DFT results

Q: What does r2SCAN+rVV10 give for C6Cl6 [P-1]?
A: The lattice energy (E_latt) is 104.6 kJ mol⁻¹.

Q: What does r2SCAN+D4 give for C2SbH7 [Pmn21, #31]?
A: The lattice energy (E_latt) is 36.0 kJ mol⁻¹.

Q: What does r2SCAN+D4 give for BCl3 [P63/m, #176]?
A: The lattice energy (E_latt) is 36.2 kJ mol⁻¹.